Calculated properties

dipotassium sodium hexafluoroaluminate (Fm3̄m), zinc substituting for sodium, 1 in every 4 substituted
functional: r2SCAN
ΔE_sub: 4.82 eV

Mo₃CP₂ (R32), oxygen substituting for carbon, 1 in every 4 substituted
functional: PBEsol
ΔE_sub: -1.15 eV

Heusler TiRu2Al (Fm-3m), Cd substituting for Al, 1 in 8
functional: LDA
ΔE_sub: 2.91 eV

ordered Ga₀.₅Al₀.₅P (Pmc2₁), germanium substituting for phosphorus (site 1 of 2), 1 in every 16 substituted
functional: PBEsol+D3
remark: doubtful: it includes the strain energy of another functional's geometry
ΔE_sub: 2.03 eV

α-silicon nitride, gallium substituting for silicon (site 2 of 2), 1 in every 12 substituted
functional: PET-OMat-S (machine-learned potential)
ΔE_sub: 2.98 eV

Zn₆S₅Se (P3m1), aluminum substituting for zinc (site 2 of 6), 1 in every 18 substituted
functional: SevenNet-l3i5 (machine-learned potential)
ΔE_sub: -0.40 eV

HfNbCN (P3m1), sulfur substituting for nitrogen, 1 in every 9 substituted
functional: PBEsol
ΔE_sub: 2.38 eV

scandium tantalate (I4₁md), tungsten substituting for tantalum, 1 in every 6 substituted
functional: PBEsol
ΔE_sub: 3.52 eV

InCoO₃ (indium cobalt oxide) (P6₃/mmc), zinc substituting for cobalt, 1 in every 6 substituted
functional: PBE
ΔE_sub: -0.81 eV

BaAl4 (I4/mmm), Si substituting for Al (5-fold site), under +1.5% of biaxial strain in the (001) plane, 1 in 20
functional: PET-OMat-S (machine-learned potential)
ΔE_sub: -0.01 eV

HfPtS₂Se₂ (Pm), phosphorus substituting for selenium (next to 2 Hf and 1 Pt), 1 in every 8 substituted
functional: vdW-DF-C09
remark: doubtful: it includes the strain energy of another functional's geometry
ΔE_sub: 1.64 eV

hexagonal WSi2 (P6222), Mn substituting for W, 1 in 9
functional: PET-OMat-S (machine-learned potential)
ΔE_sub: 0.12 eV

WMo2 (P-3m1), Zr substituting for W, 1 in 9
functional: SevenNet-0 (machine-learned potential)
ΔE_sub: 0.10 eV

KNb4O5F (P4/mmm), C substituting for O (4-fold site), 1 in 15
functional: PBEsol
ΔE_sub: 5.52 eV

ordered Hg₀.₅Zn₀.₅S (P3m1), lithium substituting for mercury, 1 in every 9 substituted
functional: MACE-MPA-0 (machine-learned potential)
ΔE_sub: -1.80 eV

intermetallic Li₂Sn₅ (P4/mbm), gold substituting for lithium, 1 in every 8 substituted
functional: PBEsol
remark: doubtful
ΔE_sub: 0.77 eV

ordered WS₀.₅Se₁.₅ (P3m1), arsenic substituting for sulfur, 1 in every 4 substituted
functional: r2SCAN
remark: doubtful: it includes the strain energy of another functional's geometry
ΔE_sub: 1.92 eV

ordered Ge₀.₂₅Si₀.₇₅ (R3̄), indium substituting for germanium, 1 in every 8 substituted
functional: PET-MAD-S 1.6 (machine-learned potential)
ΔE_sub: 0.42 eV

Si₄C₃Ge (Amm2), gallium substituting for silicon (next to 4 C), 1 in every 16 substituted
functional: LDA
remark: doubtful: it includes the strain energy of another functional's geometry
ΔE_sub: -0.49 eV

MgZn2O3 (R3), Cu substituting for Zn (site 2 of 2), 1 in 8
functional: MS2
remark: doubtful: it includes the strain energy of another functional's geometry
ΔE_sub: 2.30 eV

intermetallic IrCu₅Al₆ (Pmmm), gold substituting for copper (next to 8 Al, 5 Cu and 1 Ir), 1 in every 10 substituted
functional: PBE
remark: doubtful: it includes the strain energy of another functional's geometry
ΔE_sub: -0.06 eV

MgCuAs (magnesium copper arsenide) (P4/nmm), nickel substituting for copper, 1 in every 8 substituted
functional: LDA
remark: doubtful: it includes the strain energy of another functional's geometry
ΔE_sub: -0.47 eV

Ga₂NP (R3m), sulfur substituting for nitrogen, 1 in every 7 substituted
functional: MACE-MPA-0 (machine-learned potential)
ΔE_sub: -1.19 eV

InGaAlP₃ (indium gallium aluminum phosphide) (P3m1), mercury substituting for aluminum (site 1 of 2), 1 in every 6 substituted
functional: PBE
remark: doubtful: it includes the strain energy of another functional's geometry
ΔE_sub: 2.18 eV

MgInAlO₄ (magnesium indium aluminum oxide) (Imma), zinc substituting for aluminum, 1 in every 4 substituted
functional: PBEsol
ΔE_sub: 5.61 eV

Ti8C5 (R-3m), O substituting for C (site 2 of 3), 1 in 20
functional: AM05
remark: doubtful: it includes the strain energy of another functional's geometry
ΔE_sub: -4.33 eV

chalcopyrite AIS (I4̄2d), zinc substituting for silver, 1 in every 8 substituted
functional: r2SCAN
ΔE_sub: -0.11 eV

TiHfCN (R3m), sulfur substituting for carbon, 1 in every 7 substituted
functional: PBEsol
ΔE_sub: 0.06 eV

intermetallic Y₂PdNiBi₂ (R3m), copper substituting for nickel, 1 in every 4 substituted
functional: PBE
remark: doubtful: it includes the strain energy of another functional's geometry
ΔE_sub: 0.71 eV

HfWCN (P3m1), niobium substituting for hafnium, 1 in every 9 substituted
functional: PBE
ΔE_sub: 0.06 eV

Sn2Si3C4Ge (Cm), N substituting for C (site 3 of 4), 1 in 12
functional: r2SCAN
ΔE_sub: 0.29 eV

Si₂CGe (Cm), bismuth substituting for germanium (site 3 of 4), 1 in every 8 substituted
functional: PET-OMAD-S (machine-learned potential)
ΔE_sub: 1.81 eV